Crystal & System & Functional & Remark & Hf-O bond length (min) [Å] & Longest Hf–O bond [Å] & Hf–O bond length to the adsorbate [Å] \\
\hline
hydroxylated monoclinic HfO$_{2}$ ($\bar{1}$11) facet with 2.3 terminal OH and 2.3 μ-OH groups per nm² & surface Hf atom (bonded to 6 O, and to O of the adsorbate; 1.5 Å below the adsorbate-free surface's top heavy atom) beside the adsorbed product of the step O-AlMe(OiPr)* + H2O → O-Al(OH)(OiPr)* + CH4 (earlier: AlMe2(OiPr) monomer binds at O-H and loses Me as CH4), coverage 0.76 per nm² & r²SCAN+rVV10 & the product may have lower forms & 2.08 & 2.23 & 2.26 \\